{"formula": "amorphous In-Ga-O with In:Ga = 2:1", "case": "O atom (bonded to 3 In and 1 Ga at 1.97 to 2.27 Å), defect-free, melt-quenched sample 4", "xc": "LAK on r²SCAN geometries", "remark": "such values missed their lab check; a learned potential made the glass", "quadrupole coupling C_Q of ¹⁷O [MHz]": 2.60}
{"formula": "monoclinic ZrO2", "case": "fluorine–yttrium complex (F_i–Y_Zr), energetically preferred configuration in each charge state", "xc": "DD-r²SCAN", "remark": "not checked against measurements", "relaxation volume (charge -2, Fermi level at the valence band top) [Å³]": 10.8, "relaxation volume (charge -2, Fermi level at the conduction band bottom) [Å³]": 10.2, "slope of the formation energy with tensile biaxial strain in the (001) plane (charge -2, Fermi level at the valence band top) [meV/%]": -118, "slope of the formation energy with tensile strain under uniaxial stress along [100] (charge -2, Fermi level at the valence band top) [meV/%]": -85}
{"formula": "amorphous In-Ga-O with In:Ga = 1:2", "case": "O atom (bonded to 3 In and 1 Ga; 3.74 Å from the defect) at interstitial H (charge +1; as a hydroxyl; nearest metals Ga at 2.3 Å, In at 2.7 Å, Ga at 3.1 Å, In at 3.3 Å and Ga at 3.3 Å)", "xc": "HSE06 on r²SCAN geometries", "remark": "such values missed their lab check; a learned potential made the glass", "quadrupole coupling C_Q of ¹⁷O [MHz]": 2.00}
{"formula": "amorphous In-Ga-Zn-O (In:Ga:Zn = 1:4:1)", "case": "Ga atom (bonded to 4 O; 3.74 Å from the defect) at an O vacancy (charge +2; the missing O was bonded to 3 Ga; nearest metals Ga at 1.6 Å, Ga at 2.3 Å, Ga at 3.0 Å, Ga at 3.2 Å and Ga at 3.3 Å)", "xc": "r2SCAN", "remark": "not checked against measurements; a learned potential made the glass; includes a lasting rearrangement of the glass; without the cell's charged background, about 0.2 eV higher per unit of positive charge; with the core hole its sign may differ", "initial-state Ga 1s binding-energy shift (relative to its element's mean in the defect-free film) [eV]": 0.37, "initial-state Ga 1s binding-energy shift (relative to the same atom without the defect) [eV]": 0.01}
{"formula": "(0001) surface of β-Si3N4 bearing 6.0 NH2 and 6.0 NH per square nanometer", "case": "band of the rock of NH2 bonded to Hf (one mode per cell) at the reacting site after the step N-HfCl(NH2)2* + NH3 → N-Hf(NH2)3* + HCl (earlier: HfCl4 binds at N-H and loses Cl as HCl, then NH3 replaces the grafted group's Cl with NH2, releasing HCl (twice)), A_cell = 1.5 nm²", "xc": "rev-vdW-DF2", "remark": "such values missed their lab check in r2SCAN+rVV10; the product may have lower forms; less sure, as it couples to atoms that were held", "harmonic wavenumber [cm-1]": 620}
{"formula": "shorted capacitor of polar (Pca21) Hf0.5Zr0.5O2 (001) on Ti-ended TiN(111) and under Au(111)", "case": "8 cation planes thick, ordered alloy, rock-salt TiN and fcc Au strained to fit the film, abrupt single-domain model, polarization counted from cubic fluorite, at the top electrode", "xc": "r²SCAN+rVV10", "remark": "this method missed its lab check; an electrode reconstructed; includes any change in the interface's bonding", "change in the electron barrier on polarization switching (pointing away from the electrode minus toward it) [eV]": -1.13, "effective screening length [Å]": -0.091}
{"formula": "α-cristobalite SiO2(101) with 4.9 single silanols per nm²", "case": "band of the O-H stretch of hydrogen-bonded OH bonded to Al and Si (one mode per cell) at the reacting site after the step Al-O-H* + HfCl4 → Al-O-HfCl3* + HCl (earlier: AlMe3 monomer binds at O-H and loses Me as CH4, then H2O replaces the grafted group's Me with OH, releasing CH4 (twice)), 1.6 nm² cell", "xc": "r²SCAN+rVV10", "remark": "such values missed their lab check in r2SCAN+rVV10; the product may have lower forms; rough for a hydrogen-bonded group", "anharmonic wavenumber (Morse estimate) [cm-1]": 2841}
{"formula": "CH3O* → CH3* + O* on the Si/Ti-terminated C54-TiSi2(131) surface (lattice parameters a < b < c)", "xc": "harmonic transition-state theory on r²SCAN+rVV10//rev-vdW-DF2", "remark": "the same calculation in rev-vdW-DF2 missed its lab check on barriers", "log10 of the forward rate constant in s⁻¹ (200 °C)": -2.4, "log10 of the forward rate constant in s⁻¹ (300 °C)": 0.1, "log10 of the forward rate constant in s⁻¹ (400 °C)": 1.9, "log10 of the backward rate constant in s⁻¹ (300 °C, per site at unit coverages)": -10.5}
{"formula": "excess chlorine atom in a-Ta50Si20N30", "case": "in one cell, at the highest saddle of the easiest endless path, with nearby atoms Ta 2.24, Si 2.40, Ta 2.41, N 2.51, Ta 2.54 Å away, without zero-point energy", "xc": "r2SCAN", "remark": "not checked against measurements; the glass itself settled at a site, which makes this unsure; for H in metallic glasses such barriers are mostly above the measured ones; a learned potential made the glass", "activation energy of diffusion [eV]": 4.62}
{"formula": "zinc oxide (ZnO)", "case": "substitutional calcium impurity at the zinc site (Ca_Zn), zero net charge", "xc": "PBEsol (partly with r²SCAN force constants) + T-matrix", "remark": "not checked against measurements", "lowest resonant phonon-scattering frequency (sharp or broad, from the scattering phase shifts) [THz]": 2.5}
{"formula": "the reaction Al(EtCp)Cl* → Al(EtCp)* + Cl* on Al/Ru-terminated RuAl(110)", "xc": "harmonic transition-state theory on rev-vdW-DF2", "remark": "this method missed its lab check on barriers", "log10 of the backward rate constant in s⁻¹ (300 °C, per site at unit coverages)": 11.1}
{"formula": "aqueous Ge(OH)3-SiH3 + NH2O⁻ reaction (Ge–Si cleavage, SiGe cluster model)", "case": "3 additional explicit water molecules, 1 M etchant, associative mechanism", "xc": "ωB97M-V/C-PCM//B3LYP-D4", "remark": "this method missed its lab check", "Gibbs energy of the product complex relative to the separated reactants (25 °C) [kJ/mol]": -49.6}